A Zn atom (bonded to 4 O; 2.32 Å from the defect) at an O vacancy holding two H (charge +2; as one H on metal and a hydroxyl; the missing O was bonded to 4 Zn; nearest metals Zn at 1.7 Å, Zn at 2.0 Å, Zn at 2.2 Å, Zn at 2.6 Å and In at 3.1 Å) in a-In-Zn-O (cation ratio In:Zn = 1:5) was studied in LAK on r²SCAN geometries (remark: such values missed their lab check; a learned potential made the glass; includes a lasting rearrangement of the glass), where its C_Q (e²qQ/h) of ⁶⁷Zn equals -14.6 MHz.
Ge (Fd-3m) with Cd on 1.56% of the Ge sites (6.8×10²⁰ cm⁻³) (periodic array of neutral dopants, at the undoped r2SCAN lattice, no spin-orbit coupling, conduction band edge taken at L) was studied in HSE06 on r²SCAN geometries (remark: this method missed its lab check; the band edge that is followed isn't the host's outermost in this method), where its calculated band gap change of the undoped host at the same hole concentration in a jellium background equals -0.029 eV.
Within r²SCAN molecular dynamics, one impact of a neutral 50 eV Ar atom on Si(100)-(2×1), with one F on each dimer atom (incident at 75° from the normal, on a line that passes 1.24 Å from F 1.5 Å above the top and 0.74 Å from F 1.5 Å above the top, slab at 0 K, depths below the host's highest atom, negative above it) (remark: one trajectory, not a mean) is found to have a potential energy change at 26 fs of 0.34 eV, a potential energy change at 30.2 fs of 2.00 eV, a potential energy change at 35.5 fs of 5.99 eV, a potential energy change at 43.7 fs of 2.92 eV, a potential energy change at 61.8 fs of 4.75 eV and a potential energy change at 80.1 fs of 4.11 eV.
An O atom (bonded to 4 In; 3.37 Å from the defect) at an O vacancy holding one H (charge +1; as H on metal; the missing O was bonded to 3 In and 1 Ga; nearest metals In at 2.2 Å, In at 2.2 Å, In at 2.2 Å, Ga at 2.3 Å and Ga at 4.0 Å) in amorphous In-Ga oxide (In:Ga = 2:1) was studied in HSE06 on r²SCAN geometries (remark: such values missed their lab check; a learned potential made the glass), where its C_Q (e²qQ/h) of ¹⁷O equals -1.83 MHz.
Ca on Y's site next to Si on Y's site in cubic Y2O3 [Ia-3] (in its lowest form at each charge) was studied in DFT-HSE06 (remark: not checked against measurements), where its formation energy relative to the unstrained crystal at -1.5% hydrostatic volume strain, defect charge 0 equals -143 meV, its formation energy relative to the unstrained crystal at +1.5% hydrostatic volume strain, defect charge 0 equals 125 meV, its E_f(ε) − E_f(0) for charge state q = 0, biaxial strain ε = -2% in the (001) plane, most favorable orientation equals -307 meV, its E_f(ε) − E_f(0) for charge state q = 0, biaxial strain ε = +2% in the (001) plane, most favorable orientation equals 23 meV, its change in defect formation energy at -1% strain under uniaxial stress along [110] for charge state 0, most favorable orientation equals -59 meV and its change in defect formation energy at +1% strain under uniaxial stress along [110] for charge state 0, most favorable orientation equals -5 meV.
Within DD-r²SCAN, the nitrogen-hydrogen pair (N_As–H_i) in ZB AsGa (net spin moment: 0 μB for charge +1, 1 μB for charge 0) is found to have a (+1/0) level relative to the valence band maximum of 0.93 eV and a (+1/0) level's depth below the conduction band minimum of 0.42 eV.
Within DFT-HSE06, a rhodium dopant on a germanium site in rutile GeO2 [P42/mnm] is found to have a 300 K emission peak width (FWHM) for capture of a VBM hole by the -1 charge state of 0.61 eV.
Within rev-vdW-DF2, chd adsorbed on Rh(111) precovered with 7.9 CO per nm² (1.01 nm² cell, chd: 1,3-cyclohexadiene) is found to have a d(C_ads–Rh_surf), shortest of 2.21 Å, a d(H_ads–Rh_surf), shortest of 1.94 Å, a longest C-C bond length in the adsorbate of 1.52 Å and an internal C-H bond length of the adsorbate of 1.15 Å.
An In atom (neighbours O at 2.10, 2.13, 2.14 and 2.34 Å; H at 1.77 Å; nearest metal Zn at 2.93 Å; 1.77 Å from the defect) at an O vacancy holding one H (charge -1; as H on metal; the missing O was bonded to 2 In, 1 Ga and 1 Zn; nearest metals Ga at 1.6 Å, In at 2.1 Å, In at 2.2 Å, Zn at 2.9 Å and Zn at 3.0 Å) in amorphous In-Ga-Zn-O (In:Ga:Zn = 3:2:1) was studied in LAK on r²SCAN geometries (remark: such values missed their lab check, which had only other elements; a learned potential made the glass; it may ionize in a larger cell; metals trap two of the electrons, and in HSE06 such forms are almost never as stable as charge +1; the sign means little, as η is near 1), where its ¹¹⁵In nuclear quadrupole coupling constant (C_Q) equals 374 MHz and its quadrupolar asymmetry parameter η_Q equals 0.99.
Within DFT-r2SCAN, a self-supporting film (orientation (0001), thickness 0.45 nm) of Re [P63/mmc] (number of atomic layers N = 2) (remark: not checked against measurements) is found to have an E − E_bulk per atom at 0 K of 1.119 eV per atom and a (E − E_bulk)/A at 0 K (A the nominal surface area) of 2.72 J/m².
Within DFT-r2SCAN, an In atom (bonded to 5 O; 2.56 Å from the defect) at interstitial H (charge +1; as a hydroxyl; nearest metals Zn at 2.5 Å, Zn at 2.5 Å, In at 2.6 Å, Zn at 2.9 Å and Zn at 2.9 Å) in a-In-Zn-O (cation ratio In:Zn = 1:1) (remark: not checked against measurements; a learned potential made the glass; without the cell's charged background, about 0.2 eV higher per unit of positive charge; with the core hole its sign may differ) is found to have an In 1s XPS binding energy shift (initial-state approximation) referenced to the mean of all In sites in the defect-free film of 0.23 eV and an initial-state indium 1s core-electron binding energy minus that of the same atom without the defect of 0.34 eV.
Within DFT-r2SCAN, an In atom (bonded to 6 O; 3.64 Å from the defect) at interstitial H (charge +1; as a hydroxyl; nearest metals Ga at 2.4 Å, Zn at 2.6 Å, In at 2.7 Å, Ga at 3.2 Å and Zn at 3.3 Å) in amorphous InGaZnO4 with a low mass density of 4.75 g cm⁻³ (remark: such values missed their lab check, which had only other elements; a learned potential made the glass; includes a lasting rearrangement of the glass) is found to have a ¹¹⁵In nuclear quadrupole coupling constant (C_Q) of -192 MHz and a quadrupolar asymmetry parameter η_Q of 0.43.
A sulfur substitutional in Ni [Fm-3m] was studied in RPBE (remark: this method missed its lab check), where its relaxation volume equals 2.3 Å3, its slope of the defect formation energy versus biaxial strain in the (111) plane (tensile positive) equals -37 meV/%, its strain sensitivity of the defect formation energy under [100] uniaxial tensile stress, signed minimum over orientations equals -18 meV/% and its strain derivative of the defect formation energy for uniaxial stress along [100] (tensile strain positive), maximum over defect orientations equals -2 meV/%.
Within r²SCAN with semicore states, an O atom (bonded to 1 In and 3 Ga at 1.88 to 2.53 Å) in a-In-Ga-O (cation ratio In:Ga = 1:2) (melt-quench model no. 8, without defects) (remark: such values missed their lab check; a learned potential made the glass) is found to have a C_Q (e²qQ/h) of ¹⁷O of 3.49 MHz.
Within RPBE//rev-vdW-DF2, the elementary step CH3CH2OH* → CH3CHOH* + H* on F-covered Ru(0001) with 11.8 preadsorbed F atoms per nm² (1.02 nm² of surface per periodic cell) (remark: not checked against measurements; includes a transfer of charge that depends on the cell, and is probably overstated) is found to have a reaction energy for separately adsorbed reactants and products of -0.02 eV.
H at an interstitial site in amorphous In-Ga-Mg oxide (In:Ga:Mg = 1:1:1 at. ratio) (Fermi level at the conduction band edge, relative to ½H2) was studied in HISS (remark: a learned potential made the glass; not checked against measurements), where its standard deviation over samples of the lowest formation energy among all sites, charge +1 equals 0.29 eV and its SD over samples of E_f at the most stable site (q = -1, hydride only at q = -1) equals 0.13 eV.
Within DFT-r2SCAN, a C atom (bonded to 5 Ti at 2.01 to 2.13 Å; 2.1 Å from the defect's centre; 2.0 Å into the electrode from the electrode's outer plane) at a Ti vacancy (in the electrode's outer plane) in a stack of Ti3AlC(001)/m-HfO2(001)/Ti3AlC(001) MIM structure (remark: one small model of the interface; atoms move off their sites; the stack's own moments are left out) is found to have a q_Bader(C) in the ground state of -2.06 e.
an unsupported w-AlN(0001) film (P6_3mc, 7 cation layers) (2×2 surface cell, positive face with 3 OH⁻ added, negative face with 3 H⁺ added, 1 In replacing Al per 33 Å² cell, located in the negative face's outermost cation layer) was studied in PBEsol on r²SCAN+rVV10 geometries (remark: not checked against measurements; sensitive to the arrangement of H), where its doping-induced shift of the vacuum level at the positive polar face relative to that at the negative polar face equals 0.01 eV.
a free-standing (0001) film of 6 cation layers cut from hexagonal (P-3m1) La2O3 (indexed on a 3.9 × 3.9 × 6.1 Å cell, 2×2 cell, bare, doped with 1 Si for La and 1 N for O per 53 Å² cell, dopants in the second cation layer) was studied in one-shot HSE06 on r²SCAN+rVV10 orbitals and geometries (remark: not checked against measurements), where its solution energy (taking up α-cristobalite and NH3 and giving off hexagonal La2O3 and H2O) equals 3.112 eV per Si.
Within DFT-HSE06, Mg on Hf's site next to a vacancy of O in HfZrO4 [Pc] (on the O site with 2 Hf + 1 Zr neighbours at a mean 2.11 Å, net spin 0 μB at charge 0 and 1 μB at charge -1) is found to have a (0/-1) level relative to the valence band maximum of 4.44 eV and a (0/-1) level's depth below the conduction band minimum of 1.18 eV.
The magnesium-silicon pair (Mg_Si–Si_C) in 4H-CSi (4H polytype, charge +3, Cs symmetry, local vibrational mode: the highest of 4, mainly a stretch of C-Si, in a phonon gap) was studied in DFT-r2SCAN, where its kinetic energy distribution (KED) fraction for one carbon atom 1.97 Å from the defect's silicon equals 0.47, its kinetic energy distribution (KED) fraction for the Si atom in the defect equals 0.10, its kinetic energy distribution (KED) fraction for one carbon atom 1.88 Å from the defect's silicon equals 0.04, its E_kin(atom)/E_kin(mode) for one Si at 2.49 Å from the defect Si equals 0.03 and its kinetic energy distribution (KED) fraction for one magnesium atom 2.38 Å from the defect's silicon equals 0.03.
Within PW6B95-D3(BJ)//ωB97X-D3(BJ), the protolytic elimination of HF from NbF3I2 + HI to form NbF2I3 in the gas phase (remark: the same calculation in ωB97M-V missed its lab check on transition metals' reaction enthalpies) is found to have a H(products) − H(reactants) at 298 K of 20.4 kJ mol⁻¹.
An In atom (neighbours O at 2.06, 2.10, 2.12, 2.14 and 2.32 Å; nearest metal In at 3.16 Å; 2.47 Å from the defect) at an O vacancy (charge +2; the missing O was bonded to 3 In; nearest metals In at 2.3 Å, In at 2.5 Å, In at 2.8 Å, In at 3.2 Å and In at 3.2 Å) in a-In-Zn-O (cation ratio In:Zn = 5:1) was studied in HSE06 on r²SCAN geometries (remark: such values missed their lab check, which had only other elements; a learned potential made the glass), where its ¹¹⁵In nuclear quadrupole coupling constant (C_Q) equals 175 MHz and its quadrupolar asymmetry parameter η_Q equals 0.71.
wurtzite AlN co-doped with Zn (25% of cation sites) and Sn (25% of cation sites) (zero stress, single Al24Zn12Sn12N48 SQS, lowest-energy unconstrained switching path found, 48 f.u. reversed) was studied in HSE06 on r²SCAN+rVV10 geometries, where its calculated VBM–CBM gap (at the transition state) equals 1.49 eV.
An O atom (bonded to 1 In, 1 Ga and 1 Zn at 1.84 to 2.12 Å) in amorphous In-Ga-Zn-O (In:Ga:Zn = 1:3:2) (melt-quench model no. 8, without defects) was studied in r²SCAN with semicore states (remark: such values missed their lab check; a learned potential made the glass), where its C_Q (e²qQ/h) of ¹⁷O equals 3.79 MHz.
Within rev-vdW-DF2, the band of the O-H stretch of OH bonded to Hf (one mode per cell) at the reacting site after the step Hf-O-H* + ZnEt2 → Hf-O-ZnEt* + C2H6 (earlier: HfCl4 binds at O-H and loses Cl as HCl, then H2O replaces the grafted group's Cl with OH, releasing HCl (three times)) on Q³ α-cristobalite SiO2(101) surface (4.9 SiOH nm⁻²) (cell covering 1.6 square nanometres) (remark: the product may have lower forms) is found to have an average interatomic distance in the bonds that stretch of 0.969 Å.
the reaction Zr(N(CH3)2)3(Cp)* → Zr(N(CH3)2)3* + (Cp)* on Al-terminated D023-ZrAl3(110) was studied in r²SCAN+rVV10//rev-vdW-DF2 (remark: this method puts whole depositions too far uphill), where its reaction energy for separately adsorbed reactants and products equals -0.68 eV.
2H-WS2 (P63/mmc) with Cl on 1.56% of the S sites (5.7×10²⁰ cm⁻³) (bulk layered crystal, periodic array of neutral dopants, at the undoped r2SCAN+rVV10 lattice, a competing form, site symmetry 3m) was studied in r²SCAN+rVV10 (remark: not checked against measurements), where its energy relative to the preferred form with site symmetry m equals 0.04 eV, its average Cl nearest-neighbor distance equals 2.509 Å and its magnitude of the Cl off-centring from the lattice site equals 0.11 Å.
An O atom (bonded to 2 Ga and 1 Zn at 1.87 to 1.99 Å) in a-Ga-Zn-O (cation ratio Ga:Zn = 1:1) (melt-quench model no. 6, without defects) was studied in r²SCAN with semicore states (remark: such values missed their lab check; a learned potential made the glass), where its C_Q (e²qQ/h) of ¹⁷O equals 5.93 MHz.
Ag on Zn's site next to a vacancy of Zn in wurtzite ZnO [P63mc] (charge 0, spin 1/2, about Cs symmetry, nucleus: Zn with 4 O at 1.96 to 1.98 Å, 4.39 Å from the atom with the most spin, mean of 2 alike) was studied in PBEsol on HSE06 geometries (remark: not a gapped ground state in this method; the isotropic part lacks core polarization), where its a_iso(⁶⁷Zn) equals -2.39 MHz and its Zn-67 anisotropic HFCC A_dip (A∥ = A_iso + 2A_dip) equals 0.40 MHz.
a substitutional chlorine impurity (Cl_O) in an amorphous oxide of Ga and Zn in the atomic ratio 1:2 (on O site, pre-defect bond distances 1.85 Å to Ga and 1.97/2.02/2.12 Å to Zn) was studied in DFT-r2SCAN (remark: a learned potential made the glass; not checked against measurements; one site in one model), where its Fermi level, counted upwards from the conduction band minimum, at which the ion takes two electrons and parts into a neutral O vacancy and a distant ion (charge +1) equals 0.21 eV.
Within DFT (LDA), rutile TiO2 with 1 Sr for Ti and 2 Ta for Ti in 16 formula units (lowest arrangement found, stress-free, space group P1, the ideal rutile cell's axes a ≤ b) (remark: the same calculation in r2SCAN+rVV10 missed its lab check; the rutile cell can't hold a distortion that may lower it; the cell is polar, so this may be a frozen ferroelectric's response; undoped rutile TiO2 comes out much too soft) is found to have a soft-mode frequency ω_s in the a direction of 45 cm^-1, a polar soft-mode frequency ω_SM along b of 45 cm^-1, a frequency of the c-polarised soft phonon of 71 cm^-1, a fractional soft-mode contribution to ε_ion along a of 0.13, a soft-mode fraction of the ionic dielectric constant along b of 0.18 and a Δε_soft/ε_ion along c of 0.33.